DFT results

compound  space group  system  functional  result
W  Im-3m  Sc on W's site at the 1/2⟨111⟩ 71° mixed dislocation, b = 1/2⟨111⟩, line direction ⟨111⟩, slip plane (110), defect spacing of 8.2 Å along the line  DFT-PBEsol  bulk value of the shortest Sc bond length 2.77 Å; net charge on the scandium atom from Löwdin population analysis, in the bulk 0.16 e
GaN  P63mc  Sc on Ga's site at the threading edge (a-type) dislocation, Burgers vector 1/3⟨11-20⟩, line along [0001], glide plane (1-100), core structure: 5/7 ring, one defect per 10.4 Å of line  DFT-r2SCAN  nearest-neighbour distance of Sc in the bulk, charge state 0 2.06 Å; Löwdin charge of Sc in the bulk, charge state 0 1.21 e; relaxation volume Ω_rel in the bulk for charge state 0 5.7 Å3